Calculated properties

- Se_ad on free-standing ML 2H-WSe<sub>2</sub>: HSE06 most stable charge with Fermi level in mid gap 0.00 e, only stable charge 0.00 e
- Ga-for-S substitution in a freestanding 2H-phase MoS<sub>2</sub> monolayer: r2SCAN+rVV10 most stable charge with Fermi level in mid gap 0.00 e
- Pt on Mo's site in free-standing monolayer 2H-MoTe2: dielectric-dependent range-separated hybrid r2SCAN (remark: a charge is only barely stable) most stable charge with Fermi level in mid gap 0.00 e, highest stable charge 2 e, lowest stable charge -2 e
- Na_ad on free-standing ML 2H-WS<sub>2</sub>: rev-vdW-DF2 most stable charge with Fermi level in mid gap 1 e